Simulation summary

Crystal, System, Theory, Remark, "Log10 of the net rate per site in s⁻¹, ignoring competing reactions (150 °C)", "Log10 of the net rate per site in s⁻¹, ignoring competing reactions (250 °C)", "Log10 of the net rate per site in s⁻¹, ignoring competing reactions (350 °C)", "Log10 of the net rate per site in s⁻¹, ignoring competing reactions (450 °C)"
"methylated amorphous SiO2 (a model of SiOCH), with 2.8 Si-CH3 and 1.4 OH per nm²", "reaction OH* + PhCOOH → C7H5O2* + H2O (PhCOOH = benzoic acid), 1.45 nm² cell, gas at 10 Pa", transition-state theory on rev-vdW-DF2//r²SCAN+rVV10, this method missed its lab check on sticking probabilities; one patch of a glass that a learned potential made; the slab may have a lower form, -5.0, -4.4, -3.9, -3.5